Computed values

* wurtzite GaN alloyed with Sc at 50% of the cation sites, (0001) film at -1% biaxial strain, one quasi-random Ga24Sc24N48 cell, uniform polarization reversal through the layered hexagonal structure: r2SCAN+rVV10 volume per cation at the transition state 23.12 Å^3, axial ratio c/a of the saddle-point configuration 1.421, calculated band gap (at the transition state) 1.83 eV